Task: estimate the transition-state theory on optB88-vdW//r2SCAN+rVV10 result for the reaction O-H* + HfCl4 → O-HfCl3* + HCl at a full inhibitor layer of p-toluidine (bound by toluidine + OH* → C7H8N* + H2O; 4.2 per nm²) on amorphous HfO2 film surface with an areal OH density of 6.7/nm² (1.19 nm² slab cell, gas phase at 10 Pa) (remark: not checked against measurements; an unconfirmed saddle; one patch of a glass that a learned potential made; other bonds change too; with estimated vibrations).
Answer: base-10 logarithm of the per-site net rate in s⁻¹ at 150 °C, assuming no competing reactions -18.3, base-10 logarithm of the per-site net rate in s⁻¹ at 250 °C, assuming no competing reactions -15.0 and base-10 logarithm of the per-site net rate in s⁻¹ at 350 °C, assuming no competing reactions -12.8